First-principles data

gas-phase DEA pathway from TiCl3(OAc) to the fragment anion OAc⁻ and its neutral counterpart TiCl3 / r²SCAN-D4//ωB97X-D3(BJ) (remark: not checked against measurements) / minimum energy thermochemically required for the reaction at 0 K: 1.18 eV
pair of neutral Y and Sb atoms in vacuum, zero of energy at infinitely separated atoms, lowest electronic state obtained / scalar-relativistic Hartree-Fock (remark: not checked against measurements) / interatomic potential energy U(r) at r = 0.3 Å: 11606.3 eV / interatomic potential energy U(r) at r = 0.35 Å: 7978.3 eV / interatomic potential energy U(r) at r = 0.4 Å: 5496.9 eV / interatomic potential energy U(r) at r = 0.45 Å: 3914.1 eV / interatomic potential energy U(r) at r = 0.5 Å: 2887.8 eV / interatomic potential energy U(r) at r = 0.6 Å: 1680.4 eV
5-layer stack of GaSe in AbbA BccB AbbA BccB AbbA stacking, anion positions in capital letters, lowest atomic plane first / rev-vdW-DF2 (remark: not checked against measurements) / fixed lattice constant (a = a_monolayer): 3.783 Å / areal binding energy per interlayer interface: 15.65 meV/Å^2 / potential step ΔV (upper minus lower vacuum): 0.0 mV / out-of-plane dipole moment per unit area P_2D (positive upward): 0.000 pC/m
beta-Si3N4, Ce(Si) / DD-RSH-CAM (remark: less sure for a partly filled d or f shell; the carriers may be the host's own; a charge may not be stable; not checked against measurements) / (−1/−3) thermodynamic transition level above the valence band edge: 6.43 eV / (−1/−3) thermodynamic transition level below the conduction band edge: 0.45 eV
the first transition state in the aqueous cleavage of the Si-N bond of Si(SiH3)(NH2)2-NHSiH3 (a cluster model of silicon-rich nitride) by HF2⁻, 3 further explicit waters, etchant at 1 mol/L, associative path; at this point: Si-F forms / ωB97M-V/SMD//B3LYP-D4 / Wiberg index of the scissile Si–N bond to the leaving group: 0.87 / intrinsic atomic orbital partial charge on the central silicon atom: 1.36 e / net atomic charge of the leaving N from IAO population analysis: -1.16 e / Wiberg index of the developing Si···F bond: 0.05
wurtzite-structured Ga0.67Sc0.33N(0001) thin film with nitrogen-terminated WN(0001) top and bottom electrodes shorted together, 8 cation planes thick, ordered alloy with zigzag chains of the rarer cation, NiAs-type WN strained to fit the film, abrupt single-domain model, planes counted from the interface that the polarization points away from / r²SCAN+rVV10 (remark: not checked against measurements; an electrode reconstructed) / DOS at the Fermi level in cation layer 1: 0.017 per eV per cation / DOS at the Fermi level in cation layer 2: 0.010 per eV per cation / DOS at the Fermi level in cation layer 3: 0.0027 per eV per cation / DOS at the Fermi level in cation layer 4: 0.0011 per eV per cation / DOS at the Fermi level in cation layer 5: 0.00081 per eV per cation / DOS at the Fermi level in cation layer 6: 0.0012 per eV per cation
gaseous Zr(NMe2)2(OH), name: bis(dimethylamido)(hydroxo)zirconium / B2GP-PLYP-D3(BJ)//ωB97X-D3(BJ) (remark: not checked against measurements) / vertical IP: 5.52 eV / adiabatic IP: 5.43 eV / VEA: 0.15 eV / EA_ad: 0.23 eV / anion vertical electron detachment energy (VEDE): 0.44 eV
gas-phase reaction TeH(iBu) → Te + isobutane / ωB97M(2)//PBE0-D3(BJ) (remark: not checked against measurements; the products need a change of spin) / ΔH‡ (298 K), one step: 160.3 kJ mol⁻¹
(110)-oriented germanium with hydrogen surface termination outside the reaction site, band of the wag of SiH2 bonded to C and Ge (mixed with the rock of CH3 bonded to Si; Si-C stretch of CH3 bonded to Si; one mode per cell) at the reacting site after the step SiH3CH3(g) → SiH2CH3* + H* (at two bonded surface atoms (bare Ge and bare Ge)), 1.4 nm² surface cell / r²SCAN+rVV10 (remark: the product may have lower forms) / relative weight of the specified vibration in the band: 43 %
CH3Cl adsorbed on the Ir(111) surface / detailed balance with unit sticking on optB88-vdW//rev-vdW-DF2 (remark: the same calculation in rev-vdW-DF2 missed its lab check on binding energies) / log10 k_des (s⁻¹) at 200 °C: 9.6 / log10 k_des (s⁻¹) at 300 °C: 10.5 / log10 k_des (s⁻¹) at 400 °C: 11.1
hydroxylated α-Al2O3(0001), with 15.3 bridging OH per nm², ordered monolayer of the silanetriol C10H7F17O3Si (O-H* + R-Si(OH)3 → O-Si(OH)2R* + H2O, R = 1H,1H,2H,2H-perfluorodecyl) / optB88-vdW on rev-vdW-DF2 geometries (remark: this kind of calculation missed its lab check; the silanes aren't cross-linked) / molecular surface concentration (2.56 or 3.41, whichever has the lower energy per molecule): 2.56 molecules/nm²
gas-phase ligand exchange Rh(hfac)(CO)2 + Al(CH3)3 → Rh(CH3)(CO)2 + Al(hfac)(CH3)2, hfac: hexafluoroacetylacetonate / ωB97X-D3(BJ) / r(Rh–O) of the reacting bond in the first reactant: 2.05 Å / Mayer bond order in reactant 1 of the Rh–O bond involved in the reaction: 0.74 / Rh partial charge in the first reactant (Hirshfeld scheme): 0.25 e / length of the reacting Al–C bond in the second reactant: 1.96 Å / MBO of the reacting Al–C bond in reactant 2: 1.05 / Hirshfeld charge of the aluminum atom in the second reactant: 0.59 e
gas-phase reaction LaCl3(NH3) → LaCl3 + NH3 / ωB97M(2)//PBE0-D3(BJ) (remark: not checked against measurements) / ΔH_diss(298 K) of the bond: 119.4 kJ mol⁻¹
B-doped tetragonal (P42/nmc) ZrO2 with B on 6.25% of cation sites and compensating vacancies on 1.56% of O sites, cell and ions relaxed to zero stress, single Zr30B2O63 SQS cell / r²SCAN+rVV10 (remark: the tetragonal cell is distorted, and is tetragonal only on average) / mass density ρ: 5.822 g/cm³ / effective frequency of the polar phonons: 274 1/cm
elementary step *SiHCl → *SiH + *Cl on tetragonal-phase MoSi2(110) with mixed Mo/Si termination / harmonic transition-state theory on r²SCAN+rVV10//rev-vdW-DF2 (remark: the same calculation in rev-vdW-DF2 missed its lab check on barriers) / log10 of the rate constant of the forward reaction in s⁻¹ at 200 °C: 11.1 / log10 of the rate constant of the forward reaction in s⁻¹ at 300 °C: 11.4 / log10 of the rate constant of the forward reaction in s⁻¹ at 400 °C: 11.6 / common logarithm of the rate constant of the back reaction in s⁻¹ per site, at 300 °C and unit coverages: 8.5
step in which adsorbed TiI4 and adsorbed H react to give adsorbed TiI3 and adsorbed HI on N/Ti-terminated TiN(100) / harmonic transition-state theory on r²SCAN+rVV10//rev-vdW-DF2 (remark: the same calculation in rev-vdW-DF2 missed its lab check on barriers; an adsorbed state has a lower form, perhaps behind a barrier; a lower path, on which other bonds change too, may exist; DFT didn't follow the whole path) / log10(kf/s⁻¹) at 200 °C, per site at unit coverages: 6.2 / log10(kf/s⁻¹) at 300 °C, per site at unit coverages: 7.2 / log10(kf/s⁻¹) at 400 °C, per site at unit coverages: 7.9
4H-SiC (space group P63mc), Co(i), 4H polytype, charge 0, spin 1/2, about Cs symmetry, nucleus: C with 4 Si at 1.81 to 1.95 Å and 1 Co at 1.98 Å, 1.98 Å from the atom with the most spin / DD-PBE0 on HSE06 geometries (remark: this charge is never the stable one) / isotropic ¹³C hyperfine coupling constant: -4.37 MHz / dipolar part of the ¹³C hyperfine interaction, (A∥ − A_iso)/2: 2.64 MHz / integrated spin magnetization in the atom's Voronoi volume: 0.011 electrons
InGaZnO4 quenched into the amorphous state at 3 K ps⁻¹, O atom (bonded to 1 Ga and 2 Zn; 3.01 Å from the defect) at interstitial H (charge +1; as a hydroxyl; nearest metals Zn at 2.3 Å, Ga at 2.4 Å, In at 2.5 Å, In at 2.8 Å and Zn at 3.0 Å) / r2SCAN (remark: not checked against measurements; a learned potential made the glass; includes a lasting rearrangement of the glass; without the cell's charged background, about 0.2 eV higher per unit of positive charge; with the core hole its sign may differ) / initial-state O 1s binding energy relative to the average for oxygen in the defect-free film: -0.06 eV / initial-state O 1s core-level binding energy shift relative to the same atom in the defect-free structure: 0.11 eV
amorphous indium gallium zinc oxide with an atomic ratio of In:Ga:Zn = 1:3:6, Zn atom (neighbours O at 1.88, 1.90 and 2.08 Å; H at 1.76 Å; nearest metal Zn at 2.69 Å; 1.76 Å from the defect) at an O vacancy holding two H (charge +1; as two H on metals; the missing O was bonded to 4 Zn; nearest metals Zn at 1.8 Å, Zn at 2.1 Å, Zn at 2.5 Å, Zn at 2.8 Å and Ga at 3.4 Å) / HSE06 on r²SCAN geometries (remark: a learned potential made the glass; the structure isn't a minimum in HSE06; this form is never the stable one in HSE06) / s contribution to the local spin moment in the PAW sphere: -0.007 electrons / l = 1 projected spin population in the atom's PAW augmentation sphere: 0.007 electrons / d contribution to the atomic spin moment inside the PAW sphere: 0.031 electrons
HfZrO4 (space group Pc), H(i)-C(O) associate, ordered alloy, lowest-energy configuration for each charge state / HSE06 (remark: not checked against measurements) / P_min (q = +1, EF at VBM), lowest principal value of the elastic dipole tensor Pij (P > 0 for expansion): 3.4 eV / intermediate principal component of the defect elastic dipole in charge state +1, Fermi energy at the valence-band maximum, positive for a defect that expands the host: 8.4 eV / largest principal value of the elastic dipole tensor in charge state +1 with the Fermi level at the VBM (positive for lattice expansion): 15.6 eV
Mo(N(CH3)2)4* → Mo(CH3NCH2)(N(CH3)2)3* + H* on Si-precovered Mo(110) (14.3 Si/nm²), supercell area of 1.75 nm² / harmonic transition-state theory on r²SCAN+rVV10//rev-vdW-DF2 (remark: the same calculation in rev-vdW-DF2 missed its lab check on clean surfaces' barriers; an adsorbed state may be short-lived; the surface itself rearranges) / common logarithm of the rate constant of the back reaction in s⁻¹ per site, at 300 °C and unit coverages: -3.6
amorphous In-Ga-Zn oxide (In:Ga:Zn = 10:1:1), O atom (of those within 4 Å) whose 1s level changes most at an O vacancy (charge +2) / HSE06 ΔSCF on r²SCAN geometries (remark: not checked against measurements; a learned potential made the glass; without the cell's charged background, about 0.2 eV higher per unit of positive charge; some sites aren't minima in HSE06; some sites include a lasting rearrangement of the glass) / O 1s ⟨ΔEb⟩ over 16 sites (zero at the mean O binding energy of the film without defects): 0.44 eV / Eb(O 1s, lowest of 16 sites) − Eb(O 1s, defect-free film mean): -0.30 eV / Eb(O 1s, highest of 16 sites) − Eb(O 1s, defect-free film mean): 1.19 eV / chemical shift of the O 1s binding energy with respect to its average in the defect-free film, averaged over the 3 O atoms bound to 3 In and 1 Zn: 0.44 eV / mean O 1s binding energy of the 6 sites bound to 4 In minus that of all O atoms in the defect-free film: 0.31 eV
amorphous indium gallium zinc oxide with an atomic ratio of In:Ga:Zn = 1:1:4, Zn atom (bonded to 5 O; to 4 O without the defect; 2.40 Å from the defect) at an O vacancy holding two H (charge +2; as one H on metal and a hydroxyl; the missing O was bonded to 4 Zn; nearest metals Zn at 2.0 Å, Zn at 2.3 Å, Zn at 2.3 Å, Zn at 2.3 Å and Zn at 3.5 Å) / LAK on r²SCAN geometries (remark: such values missed their lab check; a learned potential made the glass) / ⁶⁷Zn quadrupole coupling C_Q (eQV_zz/h): 27.5 MHz
subsurface interstitial N under the Rh(100) surface, 1.7 N atoms/nm², most stable site 2.15 to 4.3 Å deep / rev-vdW-DF2 / N vib. freq. (fixed host, min. of 3 modes): 434 1/cm / middle of three vibrational eigenfrequencies with only the N atom free to move: 479 1/cm / highest of three vibrational eigenfrequencies with only the N atom free to move: 480 1/cm